Within r2SCAN+rVV10, the reaction C2H3O2* + H2O → AcOH + OH* at a full inhibitor layer of acetic acid (bound by AcOH → C2H3O2* + ½ H2; 7.2 per nm²) on clean Pt(111) (1.67 nm² cell) (remark: this method missed its lab check on layers' densities and losses) is found to have a reaction energy (from the separated reactants to the adsorbed products) of -0.21 eV, a reaction energy (from the separated reactants to the separated products) of 0.94 eV and a desorption energy of the gaseous product of 1.15 eV. The reaction O-H* + ZrCl4 → O-ZrCl3* + HCl at a full inhibitor layer of butanethiol (bound by BuSH + OH* → C4H9S* + H2O; 3.3 per nm²), less one molecule per cell, on a-HfO2 (6.7 OH/nm²) (1.19 nm² cell) was studied in HSE06-D3(BJ)//r2SCAN+rVV10 (remark: not checked against measurements; one patch of a glass that a learned potential made), where its reaction energy (from the separated reactants to the adsorbed products) equals -0.88 eV. Within ωB97M-V//r2SCAN+rVV10, the reaction O-[C3H9Si]* + Hf(NMe2)4 → O-Hf(NMe2)3* + [C3H9Si]NMe2 (Hf(NMe2)4 = tetrakis(dimethylamido)hafnium) at a full inhibitor layer of (dimethylamino)trimethylsilane (bound by SiMe3(NMe2) + H* → SiC3H9* + C2H7N; 2.5 per nm²), less one molecule per cell, on amorphous Si2N2O surface terminated with 1.7 NH2, 3.4 OH and 3.4 NH groups per nm² (1.18 nm² cell) (remark: not checked against measurements; its edge-sharing tetrahedra may be unusually reactive; one patch of a glass that a learned potential made; the slab has a lower form) is found to have a reaction energy (from the separated reactants to the adsorbed products) of -0.53 eV and a reaction energy (from the separated reactants to the separated products) of -0.71 eV. Within optB88-vdW//r2SCAN+rVV10, the reaction O-H* + Ru(PhEt)(Et-chd) → O-Ru(Et-chd)(PhEt·H)* (Ru(PhEt)(Et-chd) = (1-ethyl-1,4-cyclohexadiene)(ethylbenzene)ruthenium) on TiN(111) capped by 1 ML O in the next-layer N positions, with one in three O bearing H (0.93 nm² cell) (remark: not checked against measurements; the path runs on past a lower product) is found to have a reaction energy (from the separated reactants to the adsorbed products) of -0.55 eV. Within optB88-vdW//r2SCAN+rVV10, the reaction O-H* + MoO2Cl2 → O-MoO2Cl* + HCl at a full inhibitor layer of pyridine (bound by pyridine → C5H4N* + H*; 2.0 per nm²) on amorphous MoO3 with 4.1 OH per nm² (a model of molybdenum's native oxide) (1.46 nm² cell) (remark: not checked against measurements; one patch of a glass that a learned potential made) is found to have a reaction energy (from the separated reactants to the adsorbed products) of -1.08 eV. The reaction Ru(tmm)(CO)3 → Ru(tmm)(CO)2* + CO (Ru(tmm)(CO)3 = tricarbonyl(trimethylenemethane)ruthenium) at a full inhibitor layer of phenol (bound by phenol → C6H5O* + H*; 1.7 per nm²) on non-crystalline Si3N4 with 4.3 surface NH2 and 4.3 surface NH per square nanometer (1.16 nm² cell) was studied in ωB97M-V//r2SCAN+rVV10 (remark: not checked against measurements; its edge-sharing tetrahedra may be unusually reactive; one patch of a glass that a learned potential made; the slab has a lower form), where its reaction energy (from the separated reactants to the adsorbed products) equals 0.07 eV and its reaction energy (from the separated reactants to the separated products) equals 0.17 eV. Within r2SCAN+rVV10, the reaction [C6H6N]* + ZrCl4 → Cl* + [C6H6N]ZrCl3* at a full inhibitor layer of aniline (bound by aniline → C6H6N* + ½ H2; 2.7 per nm²) on clean W(110) (1.48 nm² cell) (remark: not checked against measurements) is found to have a reaction energy (from the separated reactants to the adsorbed products) of -1.37 eV. The reaction N-H* + HfCp(NMe2)3 → N-Hf(NMe2)3* + CpH (HfCp(NMe2)3 = (cyclopentadienyl)tris(dimethylamido)hafnium) on silicon (100)-(2×1) surface in which every dimer carries one NH2 group and one hydrogen atom (NH2 always on the same side of the row) (1.18 nm² cell) was studied in rev-vdW-DF2//r2SCAN+rVV10 (remark: not checked against measurements), where its reaction energy (from the separated reactants to the adsorbed products) equals -0.18 eV, its reaction energy (from the separated reactants to the separated products) equals 0.24 eV, its reaction energy (from the separated reactants to the separated products, with the surface annealed) equals 0.11 eV and its desorption energy of the gaseous product equals 0.43 eV. The reaction MoF6 → MoF6* (between the inhibitors) at a full inhibitor layer of 3-hexyne (bound by hexyne → C6H9* + ½ H2; 3.3 per nm²) on clean Mo(110) (1.54 nm² cell) was studied in rev-vdW-DF2//r2SCAN+rVV10 (remark: not checked against measurements), where its reaction energy (from the separated reactants to the adsorbed products) equals -1.00 eV. Within optB88-vdW//r2SCAN+rVV10, the reaction Si(nPr)(OMe)3 → Si(nPr)(OMe)2* + OMe* (Si(nPr)(OMe)3 = trimethoxy(propyl)silane) on wurtzite CoO(0001) with 5.7 bridging OH per nm² (a model of native cobalt oxide) (1.40 nm² cell) (remark: not checked against measurements; this method nearly closes the oxide's gap) is found to have a reaction energy (from the separated reactants to the adsorbed products, with the surface annealed) of -2.09 eV. Within r2SCAN+rVV10, the reaction [C5H6O2]H* + Ru(acac)2(CO)2 → [C5H6O2]Ru(acac)(CO)2* + Hacac (Ru(acac)2(CO)2 = bis(acetylacetonato)dicarbonylruthenium) at a full inhibitor layer of acetylacetone (enol) (bound by Hacac → C5H7O2* + ½ H2; 2.5 per nm²) on bare Ru(0001) (1.57 nm² cell) (remark: not checked against measurements) is found to have a reaction energy (from the separated reactants to the adsorbed products) of 0.93 eV. The reaction SiMe2(NMe2)2 → C6H17N2Si* + H* (by C-H scission, with the H going to the surface's N; SiMe2(NMe2)2 = bis(dimethylamino)dimethylsilane) on bare cubic TaN(100), distorted (1.54 nm² cell) was studied in rev-vdW-DF2//r2SCAN+rVV10 (remark: not checked against measurements; a structure isn't fully relaxed; its electronic state is in doubt; the ideal slab's distortion is peculiar to this cell), where its reaction energy (from the separated reactants to the adsorbed products) equals -1.68 eV.